First-principles data

According to DFT-LDA, HgTe (mercury telluride) (space group F-43m, No. 216) (under biaxial strain of -4.5% in the (001) plane) has a strain energy of 19.21 meV/atom and an avg. in-plane stress (+ = tension) of -2.087 GPa. According to r2SCAN+rVV10, β-cristobalite SiO2 (space group I-42d, No. 122) (uniaxial [110] strain of -2%) has a strain energy of 1.418 meV/atom and a tension-positive uniaxial stress of -0.970 GPa. According to DFT (PBEsol), Ga2InNAs2 (space group Imm2, No. 44) has a density of states N(E) averaged over approximately E_F ± 0.2 eV of 0.091 states/eV per atom, a G_VRH of 40.07 GPa, a Young's modulus E in the Hill approximation of 103.7 GPa, a VRH Poisson's ratio of 0.294, an empirically estimated Vickers hardness of 6.051 GPa and an isotropic aggregate V_P of 4.861 km s⁻¹. At the PET-OMat-S (machine-learned potential) level, LuCoF6 (lutetium cobalt fluoride) (space group R-3, No. 148) (remark: without LO-TO splitting) shows a highest Γ-point phonon frequency of 613 cm⁻¹. At the HSE06 hybrid DFT level, Ga3AlMg4As4O4 (space group P1, No. 1) shows a conduction-band effective mass of 0.21 m0. At the r2SCAN meta-GGA level, Ca3Sc4O9 (calcium scandium oxide) (space group R3, No. 146) (remark: without LO-TO splitting) shows a highest Γ-point phonon frequency of 720 cm⁻¹. At the PET-OMAD-S (machine-learned potential) level, Sn3Mg3S2Se4 (space group P-3m1, No. 164) shows a min. optical phonon freq. at Γ (imag. as negative) of 43.23 cm⁻¹. At the DFT (PBEsol) level, NaLiSnF6 (sodium lithium tin fluoride) (space group P312, No. 149) shows a C33 of 88.35 GPa, a C44 of 31.98 GPa, a VRH Poisson's ratio of 0.278, an isotropic aggregate V_P of 4.588 km s⁻¹, a polycrystalline shear wave velocity of 2.544 km s⁻¹ and a Debye temperature derived from elastic moduli of 365.5 K.